Computed values

| compound | symmetry | system | functional | remark | result |
|---|---|---|---|---|---|
| VZr2TiN4 | Cmmm | - | MACE-MPA-0 (machine-learned potential) | - | lowest optical phonon at the zone centre (negative if imaginary) -73.54 cm⁻¹ |
| ZrCrAu8 | P4/m | - | r2SCAN | without LO-TO splitting | highest zone-center phonon 178 cm⁻¹ |
| SrCa<sub>4</sub>CdSe<sub>6</sub> | #12 | biaxially strained by -3.6% in the (010) plane | PBEsol | - | theoretical smallest direct gap 1.925 eV |
| Ga<sub>2</sub>AlNP<sub>2</sub> | #119 | -3% [001] uniaxial strain | PBEsol | - | lowest optical phonon at the zone centre (negative if imaginary) 104.4 cm⁻¹; mean lattice thermal conductivity at 300 K 22.34 W/(m K); lattice thermal conductivity across the c axis at 300 K 24.96 W/(m K); mean lattice thermal conductivity at 300 K with a single isotope of each element 22.73 W/(m K) |